First-principles data

We ran r²SCAN+U on Na2CoTeO6 [R3] and found that its energy of formation is -1.45 eV per atom.

When Au2Ti3C2 [R-3m] is calculated with r²SCAN, quasi-harmonic to first order, the thermal expansion along c at 300 K by r2SCAN is 12.4 10⁻⁶/K.

When Cr4FeZnO8 [F-43m] is calculated with r²SCAN, the volume is 10.3 Å³ per atom.

When In2Cd2Te5 [C2] is calculated with r²SCAN, the electronic permittivity by r2SCAN is 8.30.